Simulation summary

Q: What does r²SCAN shifted to the HSE06 gap give for tetragonal Ba2MgO2Cl2 [I4/mmm, No. 139]?
A: The refractive index at long wavelengths is 1.83, the electronic permittivity is 3.36, the refractive index at 589 nm is 1.86, the birefringence at long wavelengths is 0.041, the birefringence at 589 nm is 0.046 and the Abbe number is 45.

Task: estimate the r²SCAN shifted to the HSE06 gap result for tetragonal CsPb(BF4)Cl2 [P-4m2, No. 115].
Answer: refractive index at long wavelengths 1.70, electronic permittivity 2.88, refractive index at 589 nm 1.74, birefringence at long wavelengths 0.149, birefringence at 589 nm 0.179 and Abbe number 24

Q: What does r²SCAN+rVV10 shifted to the HSE06 gap give for monoclinic C12H10O2 [P2_1/c, No. 14]?
A: The refractive index at long wavelengths is 1.85, the electronic permittivity is 3.43, the refractive index at 589 nm is 1.96, the birefringence at long wavelengths is 0.488, the birefringence at 589 nm is 0.601 and the Abbe number is 8.9.

Q: What does r²SCAN+U+rVV10 shifted to the HSE06 gap give for trigonal TlNiIrCl6 [P312, No. 149]?
A: The refractive index at long wavelengths is 1.98, the electronic permittivity is 3.93, the refractive index at 589 nm is 2.05, the birefringence at long wavelengths is 0.005, the birefringence at 589 nm is 0.006 and the Abbe number is 20.

Q: What does r²SCAN+rVV10 shifted to the HSE06 gap give for Na2PbCeSe4 [P2/m]?
A: The refractive index at long wavelengths is 2.75, the electronic permittivity is 7.55, the refractive index at 589 nm is 3.05, the birefringence at long wavelengths is 0.378, the birefringence at 589 nm is 0.434 and the onset of direct absorption at 1 per μm is 1.39 eV.

Task: estimate the r²SCAN+rVV10 shifted to the HSE06 gap result for triclinic C14H14N2O4Zn [P-1, No. 2].
Answer: refractive index at long wavelengths 1.72, electronic permittivity 2.97, refractive index at 589 nm 1.76, birefringence at long wavelengths 0.302, birefringence at 589 nm 0.344 and Abbe number 25

Q: What does r²SCAN shifted to the HSE06 gap give for orthorhombic RbBe2B2O4(BO3) [Pmn2_1, No. 31]?
A: The refractive index at long wavelengths is 1.55, the electronic permittivity is 2.39, the refractive index at 589 nm is 1.56, the birefringence at long wavelengths is 0.036, the birefringence at 589 nm is 0.037 and the Abbe number is 82.

Q: What does r²SCAN+rVV10 shifted to the HSE06 gap give for K2YbMgBi2 [P-4m2]?
A: The refractive index at long wavelengths is 2.78, the electronic permittivity is 7.73, the refractive index at 589 nm is 2.62, the birefringence at long wavelengths is 0.144, the birefringence at 589 nm is 0.047 and the onset of direct absorption at 1 per μm is 1.43 eV.

Q: What does r²SCAN shifted to the HSE06 gap give for orthorhombic Gd2GaSbO7 [Imma, No. 74]?
A: The refractive index at long wavelengths is 1.99, the electronic permittivity is 3.98, the refractive index at 589 nm is 2.03, the birefringence at long wavelengths is 0.027, the birefringence at 589 nm is 0.029 and the Abbe number is 40.

Q: What does r²SCAN+U+rVV10 shifted to the HSE06 gap give for PaTiI6 [P-31m]?
A: The refractive index at long wavelengths is 2.12, the electronic permittivity is 4.50, the refractive index at 589 nm is 2.38, the birefringence at long wavelengths is 0.176, the birefringence at 589 nm is 0.634 and the onset of direct absorption at 1 per μm is 2.12 eV.

Q: What does r²SCAN shifted to the HSE06 gap give for orthorhombic Ho2SiO4S [Pbcm, No. 57]?
A: The refractive index at long wavelengths is 2.05, the electronic permittivity is 4.21, the refractive index at 589 nm is 2.11, the birefringence at long wavelengths is 0.006, the birefringence at 589 nm is 0.015 and the Abbe number is 26.

Task: estimate the r²SCAN+rVV10 shifted to the HSE06 gap result for orthorhombic GeSeBr2 [Pnna, No. 52].
Answer: refractive index at long wavelengths 2.09, electronic permittivity 4.37, refractive index at 589 nm 2.18, birefringence at long wavelengths 0.059, birefringence at 589 nm 0.068 and Abbe number 15

Q: What does r²SCAN+U shifted to the HSE06 gap give for tetragonal MgMn2O4 [I4_1/amd, No. 141]?
A: The refractive index at long wavelengths is 2.01, the electronic permittivity is 4.05, the refractive index at 589 nm is 2.08, the birefringence at long wavelengths is 0.287, the birefringence at 589 nm is 0.309 and the Abbe number is 20.

Q: What does r²SCAN+rVV10 shifted to the HSE06 gap give for monoclinic HgSO4·3H2O [Cc, No. 9]?
A: The refractive index at long wavelengths is 1.63, the electronic permittivity is 2.66, the refractive index at 589 nm is 1.65, the birefringence at long wavelengths is 0.015, the birefringence at 589 nm is 0.016 and the Abbe number is 51.

Q: What does r²SCAN shifted to the HSE06 gap give for monoclinic KAsH [C2/m, No. 12]?
A: The refractive index at long wavelengths is 2.19, the electronic permittivity is 4.81, the refractive index at 589 nm is 2.30, the birefringence at long wavelengths is 0.340, the birefringence at 589 nm is 0.641 and the onset of direct absorption at 1 per μm is 1.03 eV.

Task: estimate the r²SCAN+rVV10 shifted to the HSE06 gap result for Ag5CdCl12 [P-1].
Answer: refractive index at long wavelengths 2.38, electronic permittivity 5.69, refractive index at 589 nm 2.43, birefringence at long wavelengths 0.808, birefringence at 589 nm 0.696 and onset of direct absorption at 1 per μm 1.44 eV

Task: estimate the r²SCAN shifted to the HSE06 gap with spin–orbit coupling result for Cs4PtTe [P4/mmm].
Answer: refractive index at long wavelengths 2.08, electronic permittivity 4.33, refractive index at 589 nm 2.33, birefringence at long wavelengths 0.003, birefringence at 589 nm 0.027 and onset of direct absorption at 1 per μm 2.14 eV

Q: What does r²SCAN shifted to the HSE06 gap give for hexagonal Ca2Sn3O8 [P6_3mc, No. 186]?
A: The refractive index at long wavelengths is 1.82, the electronic permittivity is 3.32, the refractive index at 589 nm is 1.85, the birefringence at long wavelengths is 0.079, the birefringence at 589 nm is 0.083 and the Abbe number is 37.

Q: What does r²SCAN+rVV10 shifted to the HSE06 gap give for triclinic C22H20CoN6O10 [P-1, No. 2]?
A: The refractive index at long wavelengths is 1.75, the electronic permittivity is 3.06, the refractive index at 589 nm is 1.79, the birefringence at long wavelengths is 0.492, the birefringence at 589 nm is 0.549 and the Abbe number is 25.

Q: What does r²SCAN+rVV10 shifted to the HSE06 gap give for Rb2TlCaBr5 [P4/mmm]?
A: The refractive index at long wavelengths is 1.73, the electronic permittivity is 3.00, the refractive index at 589 nm is 1.78, the birefringence at long wavelengths is 0.037, the birefringence at 589 nm is 0.037 and the Abbe number is 23.

Q: What does r²SCAN shifted to the HSE06 gap give for monoclinic CaZr2F10 [C2/c, No. 15]?
A: The refractive index at long wavelengths is 1.50, the electronic permittivity is 2.25, the refractive index at 589 nm is 1.51, the birefringence at long wavelengths is 0.020, the birefringence at 589 nm is 0.021 and the Abbe number is 79.

Q: What does r²SCAN shifted to the HSE06 gap give for rhombohedral Rb3K3ZnF8 [R-3m, No. 166]?
A: The refractive index at long wavelengths is 1.40, the electronic permittivity is 1.95, the refractive index at 589 nm is 1.40, the birefringence at long wavelengths is 0.000, the birefringence at 589 nm is 0.001 and the Abbe number is 95.

Task: estimate the r²SCAN+rVV10 shifted to the HSE06 gap result for monoclinic CsRbCu2ZrSe4 [P2, No. 3].
Answer: refractive index at long wavelengths 2.35, electronic permittivity 5.51, refractive index at 589 nm 2.51, birefringence at long wavelengths 0.144, birefringence at 589 nm 0.185 and Abbe number 9.9

Q: What does r²SCAN+U shifted to the HSE06 gap give for Ba2CoF6 [C2/m]?
A: The refractive index at long wavelengths is 1.56, the electronic permittivity is 2.45, the refractive index at 589 nm is 1.57, the birefringence at long wavelengths is 0.011, the birefringence at 589 nm is 0.012 and the Abbe number is 82.

Task: estimate the r²SCAN+rVV10 shifted to the HSE06 gap result for triclinic C10H6Br2O2S3 [P-1, No. 2].
Answer: refractive index at long wavelengths 1.92, electronic permittivity 3.70, refractive index at 589 nm 2.01, birefringence at long wavelengths 0.455, birefringence at 589 nm 0.573 and Abbe number 13

Task: estimate the r²SCAN+U shifted to the HSE06 gap result for NiTaO(PO4)2 [Pnma].
Answer: refractive index at long wavelengths 1.91, electronic permittivity 3.63, refractive index at 589 nm 1.95, birefringence at long wavelengths 0.250, birefringence at 589 nm 0.445 and onset of direct absorption at 1 per μm 1.35 eV

Q: What does r²SCAN shifted to the HSE06 gap give for rhombohedral SrCa2(PO4)2 [R-3m, No. 166]?
A: The refractive index at long wavelengths is 1.71, the electronic permittivity is 2.92, the refractive index at 589 nm is 1.72, the birefringence at long wavelengths is 0.010, the birefringence at 589 nm is 0.010 and the Abbe number is 74.

Q: What does r²SCAN shifted to the HSE06 gap give for BaCu2S2 [I41/amd]?
A: The refractive index at long wavelengths is 2.25, the electronic permittivity is 5.05, the refractive index at 589 nm is 2.39, the birefringence at long wavelengths is 0.009, the birefringence at 589 nm is 0.006 and the onset of direct absorption at 1 per μm is 2.74 eV.

Task: estimate the r²SCAN+U shifted to the HSE06 gap result for fresnoite-type Rb2V3O8.
Answer: refractive index at long wavelengths 1.87, electronic permittivity 3.50, refractive index at 589 nm 1.94, birefringence at long wavelengths 0.025, birefringence at 589 nm 0.015 and Abbe number 14

Q: What does r²SCAN+rVV10 shifted to the HSE06 gap give for monoclinic Cs2Ag2UTe4 [C2/m, No. 12]?
A: The refractive index at long wavelengths is 2.60, the electronic permittivity is 6.79, the refractive index at 589 nm is 3.15, the birefringence at long wavelengths is 0.276, the birefringence at 589 nm is 0.697 and the onset of direct absorption at 1 per μm is 1.66 eV.

Task: estimate the r²SCAN+U shifted to the HSE06 gap result for monoclinic NaUI4Cl2 [C2, No. 5].
Answer: refractive index at long wavelengths 2.07, electronic permittivity 4.30, refractive index at 589 nm 2.57, birefringence at long wavelengths 0.128, birefringence at 589 nm 0.175 and onset of direct absorption at 1 per μm 1.98 eV

Q: What does r²SCAN+U shifted to the HSE06 gap give for NH4FeBP2O8(OH) [P21/c]?
A: The refractive index at long wavelengths is 1.63, the electronic permittivity is 2.67, the refractive index at 589 nm is 1.66, the birefringence at long wavelengths is 0.037, the birefringence at 589 nm is 0.043 and the Abbe number is 34.